* a shorted capacitor of wurtzite Al0.67Sc0.33N (0001) between Mo(110) electrodes, 8 cation planes thick, ordered alloy with zigzag chains of the rarer cation, bcc Mo strained to fit the film, abrupt single-domain model, polarized from bottom to top, with one N vacancy in the outermost layer at the top interface, one per 83 Å², neutral cell: PBEsol with a finer k-mesh on r2SCAN+rVV10 geometries (remark: not checked against measurements) uncorrected E_form per vacancy with μ set by N2 at 0 K 2.93 eV